Simulation summary

In the lab, BiSeBr (Pnma) shows a density of 6.94 g/cm³ (298 K, X-ray).
Task: estimate the r²SCAN+D4 result for orthorhombic BiSeBr (Pmn21).
Answer: crystal density 6.55 g cm⁻³ and energy above the convex hull of competing phases 35 meV per atom

Task: estimate the r²SCAN result for trigonal V2Tl2Cs2O7 (P-3m1).
Answer: crystal density 5.56 g cm⁻³, energy above the convex hull of competing phases -27 meV per atom and E_coh per atom 4.88 eV atom⁻¹